DFT results

When monoclinic ordered SrTa0.5Nb0.5F7 (Pm) is calculated with PBEsol, the volume is 13 Å³/atom.
When HfS2 (P-3m1) is measured, a = 3.622, c = 5.88 Å (C6) and the density is 6.03 g/cm³ (hexagonal, theoretical density). We ran r2SCAN+D3(BJ) on CdI2-type hafnium disulphide and found that its lattice constant a is 3.620 Å, its lattice constant c is 5.864 Å, its density is 6.054 g/cm³, its mean distance to the nearest neighbour is 2.534 Å, its shortest distance from Hf to its first shell of neighbours is 2.534 Å and its longest distance from Hf to its first shell of neighbours is 2.534 Å.
We ran r²SCAN on monoclinic Ta2W2Nb intermetallic (C2/m) and found that its density is 16.05 g/cm³, its mean distance to the nearest neighbour is 2.760 Å, its lattice constant a is 13.34 Å, its lattice constant b is 4.556 Å, its lattice constant c is 2.829 Å and its β of the conventional cell is 98.03 °.
When monoclinic NbTaPdS4Se2 (Cm) is calculated with HSE06+D3(BJ), the volume is 19 Å³/atom.
When Hg6SeSTe4 (C2) is calculated with PET-OMAD-S (machine-learned potential), the formation energy is -0.1 eV/atom.
When rhombohedral Li4AgNBr2 (R-3m) (on the lattice of NaLi4NBr2) is calculated with PBE0-1/3, the calculated smallest direct gap is 2.852 eV.
When SrYAl4 (F-43m) (+1% biaxial strain in the (110) plane) is calculated with PET-OMAD-S (machine-learned potential) (remark: without LO-TO splitting), the highest zone-center phonon frequency is 330 cm-1.
When tetragonal magnesium boron nitride (P4/mmm) is calculated with HSE06, the bulk modulus is 125 GPa.